Simulation summary

Formula, Space group, Case, Functional, Remark, Calculated band gap [eV], expt.
Hg2ZnSSe2, No. 36, constrained to the CdHg2SSe2 lattice, r²SCANh, -, 0.6, -
aluminum, No. 191, -, HSE06, -, 0.0, "Al (phase not stated): band gap 0 eV (a metal, no gap)"
TiSiTaC3, Imm2, -, HSEsol, -, 0.0, -
La4O4TeS, No. 65, -, LDA (VWN), -, 2.2, -
IrRh, P4/mmm, -, HSE06, -, 0.0, -
zinc silicon nitride, No. 160, external pressure of 20 GPa, HSE06+D3(BJ), -, 2.1, -
Hf2CN4, No. 164, [0001] axis strained uniaxially by -2%, LDA, -, 2.5, -
pyrite FeS2, Pa-3, -, PBEsol+U, -, 1.5, -
aluminum monosulfide, No. 42, -, HSE06+D3, -, 2.3, -
ScLaLiNaTe4, No. 10, -, HSE06, -, 1.6, -
GaIn5Sb6, No. 21, -, r2SCAN, doubtful: the gap is so narrow that the bands may be crossed or inverted, 0.0, -
GaIn5P4Sb2, No. 21, -, r2SCAN, -, 0.4, -